formula & symmetry & theory & wavenumber of the lowest-lying optical phonon at the Brillouin zone centre (negative if imaginary) [cm^-1] & mean electronic dielectric constant ε$_{∞}$ & n$_{avg}$ (long-wavelength limit, mean over directions) & n$_{e}$ − n$_{o}$ \\
\hline
AcScTeO6 & P312 & DFT-r2SCAN & 94.02 & 3.608 & 1.899 & -0.097 \\